Calculated properties

With r2SCAN, we obtain for monoclinic AgZn3Al4 in C2/m, monoclinic a stiffness matrix element C46 of 6.0 GPa.